First-principles data

optB88-vdW predicts that VSnSe2Te2 in P2/m (remark: not the ground state) has a density of states N(E) averaged over approximately EF ± 0.2 eV of 0.764 states/eV per atom, a spin polarization P close to the Fermi level of 32.85 % and a maximum atom-resolved spin moment of 1.035 Bohr magnetons.